DFT results

1. parallel bilayer of GaSe-type AlS on H-MoTe2 in AbA CaaC stacking, site letters run upward, cations lowercase and anions uppercase, layers constrained to equal in-plane lattice constants: HSE06-D3(BJ) on r²SCAN+rVV10 geometries (remark: not checked against measurements; sensitive to the layer spacing, which this method didn't relax) energy relative to AbA BccB stacking 12.79 meV per unit cell
2. bilayer of GaSe-type Ga2SSe (Se-Ga-Ga-S from the bottom) on H-MoTe2 in AbA CaaC stacking, site letters run upward, cations lowercase and anions uppercase, layers constrained to equal in-plane lattice constants: DFT-LDA (remark: not checked against measurements) energy relative to AbA BccB stacking 11.39 meV per unit cell, interlayer spacing d (between the facing atomic planes) 3.274 Å, electrostatic potential offset between vacuum plateaus (top minus bottom) -126.5 mV, rigid-layer shear mode frequency 14.3 cm⁻¹, ω_LBM (rigid layers) 25.1 cm⁻¹